Simulation summary

r2SCAN predicts that VPt2Al4 (space group R-3m) (remark: not the ground state) has a mean atomic volume of 15.5 A^3/atom.
mTASK gives Mg4SSe3 (space group Amm2) (ε_biax = +2.4% in the (001) plane) a directional harmonic mean hole mass ⟨1/mh*⟩⁻¹ of 0.802 m0.
r2SCAN gives WMnFeGa (space group F-43m) a K0 of 270 GPa.
r2SCAN+rVV10 gives C4MnNS5 (space group C2/c) (under 2 GPa pressure) a directional harmonic mean hole mass ⟨1/mh*⟩⁻¹ of 1.299 m0.